DFT results

- amorphous InGaZnO4 with a low mass density of 5.53 g cm⁻³, O atom (bonded to 2 Ga and 1 Zn; 3.77 Å from the defect) at interstitial H (charge +1; as a hydroxyl; nearest metals Zn at 2.5 Å, In at 2.6 Å, Zn at 2.6 Å, Ga at 2.7 Å and Zn at 2.9 Å): LAK on r²SCAN geometries (remark: such values missed their lab check; a learned potential made the glass; the structure isn't a minimum in HSE06; includes a lasting rearrangement of the glass) ¹⁷O quadrupole coupling C_Q (eQV_zz/h) 5.85 MHz
- a-SiO2 (4.1 OH/nm²), reaction [C4H9O3P]H* + RuO4 → [C4H9O3P]ORuO2(OH)* at a full inhibitor layer of butylphosphonic acid (bound by BuPO3H2 + OH* → PC4H10O3* + H2O; 3.4 per nm²), in-plane cell area 1.45 nm², pressure of the gas 10 Pa: transition-state theory on r²SCAN+rVV10 (remark: not checked against measurements; one patch of a glass that a learned potential made; the slab has a lower form; with estimated vibrations) lg(r_net / s⁻¹) per site, competing pathways excluded, T = 150 °C -5.7, lg(r_net / s⁻¹) per site, competing pathways excluded, T = 250 °C -4.4, lg(r_net / s⁻¹) per site, competing pathways excluded, T = 350 °C -3.6